Calculated properties

Formula	Case	Theory	Remark	Result
gaseous W(OMe)2	name: dimethoxotungsten	G0W0@ωB97X-D3(BJ)//ωB97X-D3(BJ)	not checked against measurements; a ground state's spin is unsure	binding energy of occupied level 7 counted down from the HOMO, degenerate levels counted once 16.0 eV; binding energy of occupied level 8 counted down from the HOMO, degenerate levels counted once 17.3 eV; binding energy of occupied level 9 counted down from the HOMO, degenerate levels counted once 22.3 eV; binding energy of occupied level 10 counted down from the HOMO, degenerate levels counted once 23.0 eV; binding energy of occupied level 11 counted down from the HOMO, degenerate levels counted once 30.5 eV; binding energy of occupied level 12 counted down from the HOMO, degenerate levels counted once 31.3 eV
gaseous Co(MeCp)(CO)	name: carbonyl(methylcyclopentadienyl)cobalt	G0W0@ωB97X-D3(BJ)//ωB97X-D3(BJ)	not checked against measurements	binding energy of occupied level 7 counted down from the HOMO, degenerate levels counted once 8.8 eV; binding energy of occupied level 8 counted down from the HOMO, degenerate levels counted once 9.1 eV; binding energy of occupied level 9 counted down from the HOMO, degenerate levels counted once 9.5 eV; binding energy of occupied level 10 counted down from the HOMO, degenerate levels counted once 10.1 eV; binding energy of occupied level 11 counted down from the HOMO, degenerate levels counted once 10.5 eV; binding energy of occupied level 12 counted down from the HOMO, degenerate levels counted once 12.4 eV
gaseous HfClBr2	name: dibromochlorohafnium	G0W0@ωB97X-D3(BJ)//ωB97X-D3(BJ)	not checked against measurements	binding energy of occupied level 7 counted down from the HOMO, degenerate levels counted once 13.7 eV; binding energy of occupied level 8 counted down from the HOMO, degenerate levels counted once 23.9 eV; binding energy of occupied level 9 counted down from the HOMO, degenerate levels counted once 24.9 eV
gaseous CH2CN	name: cyanomethyl radical	G0W0@ωB97X-D3(BJ)//ωB97X-D3(BJ)	not checked against measurements	binding energy of occupied level 7 counted down from the HOMO, degenerate levels counted once 17.0 eV; binding energy of occupied level 8 counted down from the HOMO, degenerate levels counted once 18.2 eV; binding energy of occupied level 9 counted down from the HOMO, degenerate levels counted once 24.4 eV; binding energy of occupied level 10 counted down from the HOMO, degenerate levels counted once 25.3 eV; binding energy of occupied level 11 counted down from the HOMO, degenerate levels counted once 28.7 eV
gaseous SeH(OiPr)	name: hydrido(isopropoxo)selenium	G0W0@ωB97X-D3(BJ)//ωB97X-D3(BJ)	-	binding energy of occupied level 7 counted down from the HOMO, degenerate levels counted once 14.0 eV; binding energy of occupied level 8 counted down from the HOMO, degenerate levels counted once 14.2 eV; binding energy of occupied level 9 counted down from the HOMO, degenerate levels counted once 15.1 eV; binding energy of occupied level 10 counted down from the HOMO, degenerate levels counted once 15.7 eV; binding energy of occupied level 11 counted down from the HOMO, degenerate levels counted once 16.7 eV; binding energy of occupied level 12 counted down from the HOMO, degenerate levels counted once 19.4 eV
gaseous OsF	name: osmium monofluoride	G0W0@ωB97X-D3(BJ)//ωB97X-D3(BJ)	not checked against measurements	binding energy of occupied level 7 counted down from the HOMO, degenerate levels counted once 14.8 eV; binding energy of occupied level 8 counted down from the HOMO, degenerate levels counted once 15.7 eV; binding energy of occupied level 9 counted down from the HOMO, degenerate levels counted once 16.1 eV; binding energy of occupied level 10 counted down from the HOMO, degenerate levels counted once 16.5 eV; binding energy of occupied level 11 counted down from the HOMO, degenerate levels counted once 36.0 eV
gaseous SiF(NH3)	name: amminefluorosilicon	G0W0@ωB97X-D3(BJ)//ωB97X-D3(BJ)	not checked against measurements	binding energy of occupied level 7 counted down from the HOMO, degenerate levels counted once 15.2 eV; binding energy of occupied level 8 counted down from the HOMO, degenerate levels counted once 17.3 eV; binding energy of occupied level 9 counted down from the HOMO, degenerate levels counted once 18.8 eV; binding energy of occupied level 10 counted down from the HOMO, degenerate levels counted once 29.9 eV; binding energy of occupied level 11 counted down from the HOMO, degenerate levels counted once 35.7 eV
gaseous InH(NH2)	name: amidohydridoindium	G0W0@ωB97X-D3(BJ)//ωB97X-D3(BJ)	not checked against measurements	binding energy of occupied level 7 counted down from the HOMO, degenerate levels counted once 15.8 eV; binding energy of occupied level 8 counted down from the HOMO, degenerate levels counted once 24.0 eV; binding energy of occupied level 9 counted down from the HOMO, degenerate levels counted once 24.5 eV; binding energy of occupied level 10 counted down from the HOMO, degenerate levels counted once 25.9 eV
gaseous Hf(vinyl)(NMe2)3	name: tris(dimethylamido)(vinyl)hafnium	G0W0@ωB97X-D3(BJ)//ωB97X-D3(BJ)	not checked against measurements	binding energy of occupied level 7 counted down from the HOMO, degenerate levels counted once 13.8 eV; binding energy of occupied level 8 counted down from the HOMO, degenerate levels counted once 14.7 eV; binding energy of occupied level 9 counted down from the HOMO, degenerate levels counted once 15.0 eV; binding energy of occupied level 10 counted down from the HOMO, degenerate levels counted once 15.4 eV; binding energy of occupied level 11 counted down from the HOMO, degenerate levels counted once 16.0 eV; binding energy of occupied level 12 counted down from the HOMO, degenerate levels counted once 17.8 eV
gaseous Se(OH)(OEt)	name: ethoxo(hydroxo)selenium	G0W0@ωB97X-D3(BJ)//ωB97X-D3(BJ)	-	binding energy of occupied level 7 counted down from the HOMO, degenerate levels counted once 14.1 eV; binding energy of occupied level 8 counted down from the HOMO, degenerate levels counted once 14.7 eV; binding energy of occupied level 9 counted down from the HOMO, degenerate levels counted once 15.8 eV; binding energy of occupied level 10 counted down from the HOMO, degenerate levels counted once 16.5 eV; binding energy of occupied level 11 counted down from the HOMO, degenerate levels counted once 17.3 eV
gaseous CF2ClI	name: chlorodifluoroiodomethane	G0W0@ωB97X-D3(BJ)//ωB97X-D3(BJ)	-	binding energy of occupied level 7 counted down from the HOMO, degenerate levels counted once 16.7 eV; binding energy of occupied level 8 counted down from the HOMO, degenerate levels counted once 18.5 eV; binding energy of occupied level 9 counted down from the HOMO, degenerate levels counted once 19.1 eV
gaseous BMe(OMe)	name: methoxo(methyl)boron	G0W0@ωB97X-D3(BJ)//ωB97X-D3(BJ)	not checked against measurements	binding energy of occupied level 7 counted down from the HOMO, degenerate levels counted once 14.3 eV; binding energy of occupied level 8 counted down from the HOMO, degenerate levels counted once 14.5 eV; binding energy of occupied level 9 counted down from the HOMO, degenerate levels counted once 16.2 eV; binding energy of occupied level 10 counted down from the HOMO, degenerate levels counted once 17.9 eV; binding energy of occupied level 11 counted down from the HOMO, degenerate levels counted once 22.6 eV; binding energy of occupied level 12 counted down from the HOMO, degenerate levels counted once 23.4 eV
gaseous ScH2(NH2)	name: amidodihydridoscandium	G0W0@ωB97X-D3(BJ)//ωB97X-D3(BJ)	not checked against measurements	binding energy of occupied level 7 counted down from the HOMO, degenerate levels counted once 39.3 eV
gaseous NHMe	name: methylaminyl radical	G0W0@ωB97X-D3(BJ)//ωB97X-D3(BJ)	not checked against measurements	binding energy of occupied level 7 counted down from the HOMO, degenerate levels counted once 16.6 eV; binding energy of occupied level 8 counted down from the HOMO, degenerate levels counted once 21.5 eV; binding energy of occupied level 9 counted down from the HOMO, degenerate levels counted once 22.0 eV; binding energy of occupied level 10 counted down from the HOMO, degenerate levels counted once 27.1 eV; binding energy of occupied level 11 counted down from the HOMO, degenerate levels counted once 28.2 eV
gaseous FeH(CO)	name: carbonylhydridoiron	G0W0@ωB97X-D3(BJ)//ωB97X-D3(BJ)	not checked against measurements	binding energy of occupied level 7 counted down from the HOMO, degenerate levels counted once 16.0 eV; binding energy of occupied level 8 counted down from the HOMO, degenerate levels counted once 16.1 eV; binding energy of occupied level 9 counted down from the HOMO, degenerate levels counted once 16.3 eV; binding energy of occupied level 10 counted down from the HOMO, degenerate levels counted once 19.4 eV; binding energy of occupied level 11 counted down from the HOMO, degenerate levels counted once 35.2 eV
gaseous Mo(PF3)3	name: tris(trifluorophosphine)molybdenum	G0W0@ωB97X-D3(BJ)//ωB97X-D3(BJ)	not checked against measurements	binding energy of occupied level 7 counted down from the HOMO, degenerate levels counted once 16.1 eV; binding energy of occupied level 8 counted down from the HOMO, degenerate levels counted once 16.9 eV; binding energy of occupied level 9 counted down from the HOMO, degenerate levels counted once 17.9 eV; binding energy of occupied level 10 counted down from the HOMO, degenerate levels counted once 18.6 eV; binding energy of occupied level 11 counted down from the HOMO, degenerate levels counted once 18.9 eV; binding energy of occupied level 12 counted down from the HOMO, degenerate levels counted once 19.0 eV
gaseous Al(PH3)	name: (phosphine)aluminium	G0W0@ωB97X-D3(BJ)//ωB97X-D3(BJ)	not checked against measurements	binding energy of occupied level 7 counted down from the HOMO, degenerate levels counted once 14.6 eV; binding energy of occupied level 8 counted down from the HOMO, degenerate levels counted once 21.5 eV
gaseous SiMe3(OCH2CF3)	name: trimethyl(2,2,2-trifluoroethoxy)silane	G0W0@ωB97X-D3(BJ)//ωB97X-D3(BJ)	-	binding energy of occupied level 7 counted down from the HOMO, degenerate levels counted once 14.5 eV; binding energy of occupied level 8 counted down from the HOMO, degenerate levels counted once 14.9 eV; binding energy of occupied level 9 counted down from the HOMO, degenerate levels counted once 15.2 eV; binding energy of occupied level 10 counted down from the HOMO, degenerate levels counted once 15.4 eV; binding energy of occupied level 11 counted down from the HOMO, degenerate levels counted once 15.4 eV; binding energy of occupied level 12 counted down from the HOMO, degenerate levels counted once 15.5 eV
gaseous SiMe(NEt2)	name: (diethylamido)(methyl)silicon	G0W0@ωB97X-D3(BJ)//ωB97X-D3(BJ)	-	binding energy of occupied level 7 counted down from the HOMO, degenerate levels counted once 13.9 eV; binding energy of occupied level 8 counted down from the HOMO, degenerate levels counted once 14.3 eV; binding energy of occupied level 9 counted down from the HOMO, degenerate levels counted once 15.0 eV; binding energy of occupied level 10 counted down from the HOMO, degenerate levels counted once 15.2 eV; binding energy of occupied level 11 counted down from the HOMO, degenerate levels counted once 16.2 eV; binding energy of occupied level 12 counted down from the HOMO, degenerate levels counted once 17.1 eV
gaseous Mo(allyl)	name: (allyl)molybdenum	G0W0@ωB97X-D3(BJ)//ωB97X-D3(BJ)	not checked against measurements	binding energy of occupied level 7 counted down from the HOMO, degenerate levels counted once 8.8 eV; binding energy of occupied level 8 counted down from the HOMO, degenerate levels counted once 10.1 eV; binding energy of occupied level 9 counted down from the HOMO, degenerate levels counted once 12.3 eV; binding energy of occupied level 10 counted down from the HOMO, degenerate levels counted once 12.9 eV; binding energy of occupied level 11 counted down from the HOMO, degenerate levels counted once 13.8 eV; binding energy of occupied level 12 counted down from the HOMO, degenerate levels counted once 15.4 eV
gaseous Mo(EtCp)2	name: bis(ethylcyclopentadienyl)molybdenum	G0W0@ωB97X-D3(BJ)//ωB97X-D3(BJ)	not checked against measurements	binding energy of occupied level 7 counted down from the HOMO, degenerate levels counted once 9.2 eV; binding energy of occupied level 8 counted down from the HOMO, degenerate levels counted once 9.4 eV; binding energy of occupied level 9 counted down from the HOMO, degenerate levels counted once 9.6 eV; binding energy of occupied level 10 counted down from the HOMO, degenerate levels counted once 12.0 eV; binding energy of occupied level 11 counted down from the HOMO, degenerate levels counted once 12.3 eV; binding energy of occupied level 12 counted down from the HOMO, degenerate levels counted once 12.5 eV
gaseous Zr(MeCp)2	name: bis(methylcyclopentadienyl)zirconium	G0W0@ωB97X-D3(BJ)//ωB97X-D3(BJ)	not checked against measurements	binding energy of occupied level 7 counted down from the HOMO, degenerate levels counted once 9.0 eV; binding energy of occupied level 8 counted down from the HOMO, degenerate levels counted once 12.0 eV; binding energy of occupied level 9 counted down from the HOMO, degenerate levels counted once 12.2 eV; binding energy of occupied level 10 counted down from the HOMO, degenerate levels counted once 12.5 eV; binding energy of occupied level 11 counted down from the HOMO, degenerate levels counted once 13.0 eV; binding energy of occupied level 12 counted down from the HOMO, degenerate levels counted once 13.3 eV
gaseous MoCl2(PMe3)	name: dichloro(trimethylphosphine)molybdenum	G0W0@ωB97X-D3(BJ)//ωB97X-D3(BJ)	not checked against measurements	binding energy of occupied level 7 counted down from the HOMO, degenerate levels counted once 10.8 eV; binding energy of occupied level 8 counted down from the HOMO, degenerate levels counted once 10.8 eV; binding energy of occupied level 9 counted down from the HOMO, degenerate levels counted once 11.2 eV; binding energy of occupied level 10 counted down from the HOMO, degenerate levels counted once 11.4 eV; binding energy of occupied level 11 counted down from the HOMO, degenerate levels counted once 12.0 eV; binding energy of occupied level 12 counted down from the HOMO, degenerate levels counted once 12.4 eV
gaseous OtBu	name: tert-butoxyl radical	G0W0@ωB97X-D3(BJ)//ωB97X-D3(BJ)	not checked against measurements	binding energy of occupied level 7 counted down from the HOMO, degenerate levels counted once 13.5 eV; binding energy of occupied level 8 counted down from the HOMO, degenerate levels counted once 13.6 eV; binding energy of occupied level 9 counted down from the HOMO, degenerate levels counted once 13.6 eV; binding energy of occupied level 10 counted down from the HOMO, degenerate levels counted once 14.4 eV; binding energy of occupied level 11 counted down from the HOMO, degenerate levels counted once 14.7 eV; binding energy of occupied level 12 counted down from the HOMO, degenerate levels counted once 15.5 eV